Calculated properties

[PET-OMat-S (machine-learned potential)] NbRuNiSi2 in I-4m2: formation energy = -0.48 eV per atom
[WC] thallium(I) sulfide (Tl2S), sheet: ionization potential = 4.74 eV
[LAK] AlC2Ta3 in #194, ε_biax = +3.6% in the (0001) plane: density of states within about 0.4 eV of the Fermi level = 0.272 states/eV per atom
[PBE+D3(BJ)] W4S5Te3 in Cm, -1.2% biaxial strain in the (100) plane: longest distance from W to its first shell of neighbours = 2.727 Å, strain normal to the (100) plane = 0.475 %
[optB88-vdW] hexagonal iron germanide in #191: density of states within about 0.2 eV of the Fermi level = 0.810 states/eV per atom, spin polarisation near the Fermi level = -45.47 %, largest spin moment on one atom = 1.447 μB [measured: ordered moment 1.7 μB (hexagonal, for Fe, neutron diffraction)]
[DFT (PBE)] Mg2CdZn2O5 in R3m, R3m order with 30% unlike pairs: mean electron effective mass = 0.23 electron masses
[DFT (PBEsol)] ordered AgCl0.6I0.4 in #71 (remark: doubtful): hole mass (harmonic mean over directions) = 0.728 m_e
[DFT (PBEsol)] delta-molybdenum mononitride in #186, -3% [1-100] uniaxial strain: calculated band gap = 0.00 eV [measured: unstrained MoN (hexagonal, ordered, P63mc): band gap 0 eV (a metal, no gap)]